DFT results

LAK on r²SCAN geometries run on ZnO (P63mc) with Mo on 2.78% of the Zn sites (1.2×10²¹ cm⁻³), periodic array of neutral dopants, at the undoped r2SCAN lattice, site symmetry 3m, no spin-orbit coupling (remark: not checked against measurements) finished: mean energy of the lowest majority-spin Mo d level in the conduction band (above the valence band edge) = 3.16 eV, bottom of the lowest majority-spin Mo d level in the conduction band (above the valence band edge) = 2.98 eV, top of the lowest majority-spin Mo d level in the conduction band (above the valence band edge) = 3.34 eV, occupancy f of the lowest Mo-d level in the CB (majority spin) = 4.0 %, share on Mo of the lowest majority-spin Mo d level in the conduction band = 56 %
ωB97M-V//r²SCAN+rVV10 run on non-crystalline HfO2 with 6.7 surface OH groups per square nanometer, reaction O-H* + Ru(tmm)(CO)3 → O-Ru(CO)3(tmm·H)* (Ru(tmm)(CO)3 = tricarbonyl(trimethylenemethane)ruthenium) at a full inhibitor layer of butanethiol (bound by BuSH + OH* → C4H9S* + H2O; 3.3 per nm²), 1.19 nm² supercell (remark: not checked against measurements; from a constrained structure, not a true saddle; one patch of a glass that a learned potential made; the true top may be higher) finished: ΔE‡ relative to the separated reactants = 1.93 eV, ΔE‡ (from the adsorbed state) = 2.72 eV, change in transition-state energy due to the inhibitor (inhibited − uninhibited, most favorable site on each) = 1.38 eV
PBEsol ΔSCF on r²SCAN+rVV10 geometries run on clean Si(100)-p(2×2) with buckled dimers, surface Si atom (bonded to 3 Si, and to C of the adsorbate; 0.5 Å below the adsorbate-free surface's top heavy atom) beside intact adsorbed Cr(CO)6, surface concentration Γ = 0.85 nm⁻² (remark: its lab check passed, but had no case like this) finished: Si 2p3/2 BE (vs. E_vac of the adsorbate-free surface, one-point calibration to experiment) = 104.38 eV, ΔBE(Si 2p3/2) vs. the substrate peak = 0.04 eV
PBEsol ΔSCF on r²SCAN+rVV10 geometries run on bare α-Al2O3(0001), Cl atom (bonded to Al of the surface; Cl-surface Al 2.13 Å) of the adsorbed product of the step HfCl3* → HfCl2* + Cl* (earlier: HfCl4 dissociates at its bond to Cl), coverage 0.73 per nm² (remark: not checked against measurements; the product may have lower forms) finished: ΔEB(Cl 2p3/2) relative to Hf-bonded Cl in HfCl4 gas = -2.96 eV
ωB97M-V//PBE0-D3(BJ) run on gas-phase reaction Hf(NHMe)(OMe)3 → HfH(OMe)3 + HN=CH2 (remark: not checked against measurements) finished: reaction enthalpy at 298 K = 191.1 kJ/mol, free energy change ΔG for the reaction at 298 K, 1 bar = 148 kJ/mol, free energy change ΔG for the reaction at 500 K, 1 bar = 116 kJ/mol, free energy change ΔG for the reaction at 700 K, 1 bar = 84 kJ/mol
PBEsol run on Al2 cluster on Ir(111), lowest-energy geometry found, no chemical reaction with the support (remark: the same calculation in r2SCAN+rVV10 missed its lab check) finished: per-atom dissociation energy of the supported cluster into isolated adatoms = 0.03 eV, adatom detachment energy (one atom, final state an isolated adatom) = 0.07 eV, ΔE per atom relative to bulk metal = -0.93 eV, cluster binding energy per atom with respect to atoms in vacuum (> 0 if bound) = 4.74 eV
rev-vdW-DF2//r²SCAN+rVV10 run on TiN(100) (clean surface), Mo(C6H6)2 adsorbed on a full inhibitor layer of acetylacetone (enol) (bound by Hacac → C5H7O2* + ½ H2; 3.4 per nm²), less one molecule per cell,, 1.78 nm² supercell (remark: not checked against measurements; a structure isn't fully relaxed; its electronic state is in doubt) finished: adsorption energy of the intact molecule, negative when bound = -0.44 eV
ωB97M-V/SMD//B3LYP-D4 with no outer waters run on Sc(HO2)(OH)(H2O)4⁺ (aq), distorted pentagonal bipyramidal, singlet, ligand bound by 1 O and 1 OH, protonated at coordinated O; ligand, in any protonation state: peroxide finished: q_IAO(Sc) = 1.37 e, IAO charge on the HO2 ligand = -0.51 e, mean IAO charge of the aqua ligands = 0.17 e, intrinsic atomic orbital (IAO) charge of the hydroxo ligand = -0.53 e, intrinsic atomic orbital (IAO) charge of the most positive hydrogen = 0.437 e